Simulation summary

We ran r²SCAN on the Y3NiRh2 (001) surface in Pnma (spin polarisation off) and found that its γ_surf is 1.3 J m⁻².

When RhSbSe in Pmn2_1 is calculated with r²SCAN, the modulus of elasticity in shear is 65 GPa and the Young's modulus (Y) is 164 GPa.

We ran r2SCAN+rVV10 on In7GaP8 in F-43m and found that its magnetic moment is 0.0 μB per atom.

We ran r²SCAN on Be3Ge in P-3 (no spin) and found that its enthalpy of formation is 0.1 eV per atom.

When CuPdO2 in I4122 (temperature: 300) is calculated with Boltzmann equation in PET-MAD, on a structure that the potential relaxed and DFT didn't, the proportion of lattice thermal conductivity due to interband phonon tunnelling at 300 K (Boltzmann transport, machine-learned interatomic potential) is 0.86 %, the τ_4ph⁻¹/τ_tot⁻¹ for heat-carrying phonons at T = 300 K (machine-learned potential, Boltzmann equation) is 12.1 %, the mean free path above which phonons carry half of the heat at 300 K (Boltzmann transport, machine-learned potential) is 115.6 nm, the lattice thermal conductivity along the a axis at 300 K from the Boltzmann transport equation with a machine learning interatomic potential is 33.27 W/m·K, the κL along b at 300 K (BTE, MLIP) is 33.27 W/m·K and the κph ∥ c (300 K, BTE, ML potential) is 33.92 W/m·K.

We ran r2SCAN+rVV10 on Cu2CdPtO4 in C2/m and found that its calculated bandgap energy is 1.0 eV.

We ran r2SCANh on YMg3Al5C6 in Cm and found that its calculated Eg^dir is 2.32 eV and its density is 3.36 g/cm3.

We ran r²SCAN on TiRuO4 in P2_1/c and found that its bulk elastic modulus is 245 GPa.